DFT results

When SnCa₂S₂O₂ (Pbam, no. 55) is calculated with GAM (remark: doubtful: it includes the strain energy of another functional's geometry), the mixing energy relative to Ca₂SnO₄ and Ca₂SnS₄ in the Pbam structure is 170.7 meV per atom.